DFT results

cubic C (Fd$\bar{3}$m), Mg$_{C}$–B$_{C}$ pair, charge +1, spin 1, about C3v symmetry, nucleus: C with 4 C at 1.53 to 1.55 Å, 2.34 Å from the atom with the most spin, mean of 3 alike
functional: DFT-HSE06
¹³C hyperfine tensor eigenvalue with the smallest absolute value: 9.12 MHz
principal ¹³C hyperfine coupling constant of intermediate magnitude: 9.27 MHz
¹³C hyperfine principal value A$_{zz}$ (largest in magnitude): 16.5 MHz
core polarisation term of the ¹³C isotropic HFCC: -2.34 MHz

4H-SiC (P63mc), B on Si's site next to Mg on Si's site, 4H polytype, charge -1, spin 1, on the quasi-cubic site of Si and the quasi-cubic site of Si, about C1 symmetry, nucleus: C with 3 Si at 1.83 Å and 1 Mg at 2.09 Å, 3.6 Å from the atom with the most spin
functional: DFT-HSE06
remark: the ground state is unsure
¹³C hyperfine tensor eigenvalue with the smallest absolute value: 1.05 MHz
principal ¹³C hyperfine coupling constant of intermediate magnitude: 1.76 MHz
¹³C hyperfine principal value A$_{zz}$ (largest in magnitude): 17.3 MHz
core polarisation term of the ¹³C isotropic HFCC: -6.24 MHz